Computed values

compound; space group; functional; result
NaLi₂GaI₄; I4/mmm; GGA-PBEsol; "hole mass (harmonic mean over directions) 0.249 m_e; shear modulus (Hill average) 11.32 GPa; Young's modulus (Hill average) 28.57 GPa; elastic constant C11 45.44 GPa; elastic constant C12 7.14 GPa; elastic constant C13 7.58 GPa"
Ba3In2As2P2; C2; r²SCAN; "hole mass (harmonic mean over directions) 0.386 m_e; highest zone-centre vibration of the computed cell 298.3 cm⁻¹; energy of mixing from Ba3In2P4 and Ba3In2As4 in the C2/c structure 3.582 meV/atom"